First-principles data

| Formula | Symmetry | Case | Method | Remark | Harmonic mean of the directional hole effective masses [m_0] |
|---|---|---|---|---|---|
| ZrSn3Se8 | P-3m1 | - | rVV10 | doubtful: the gap is so narrow that the bands may be inverted | 0.544 |
| HfSiC2 | P3m1 | - | revTPSS | - | 0.804 |
| SnGeBi4Te8 | - | sheet, biaxial in-plane strain ε = +3.6% | revTPSS | doubtful | 0.485 |
| W4Se7Te | Cm | - | PBE+D3(BJ) | - | 0.888 |